Computed values

TiFe5 (Cmmm) / r²SCAN / maximum atomic magnetic moment μ_max: 2.63 Bohr magnetons / spontaneous magnetization: 1.67 T / Fermi-level spin polarization magnitude: 46 %
Ti2Mn3Si (P63/mmc) / r²SCAN (remark: the magnetic order is undecided) / maximum atomic magnetic moment μ_max: 2.35 Bohr magnetons / spontaneous magnetization: 0.17 T / Fermi-level spin polarization magnitude: 19 %